Zr2FeNi in Amm2
functional: r²SCAN
log moment slope with log volume: 2.18
hydrostatic bulk modulus: 115 GPa

Ca2PbSnTe4 in I4/mmm
functional: HSE06
calculated least direct gap: 0.72 eV
calculated band gap with spin-orbit coupling: 0.00 eV

SrMg₂PtZn in I4mm, tetragonal
functional: r²SCAN
electrons per atom (filled shells, Pt 5d): 9.5
band centre from the Fermi level (filled shells, Pt 5d): -3.14 eV
electrons per atom (filled shells, Zn 3d): 10
band centre from the Fermi level (filled shells, Zn 3d): -7.44 eV

Pd₄PtAu in P4/mmm, tetragonal
functional: r²SCAN
interband ε2 (3 eV): 11
interband ε2 (5 eV): 4.7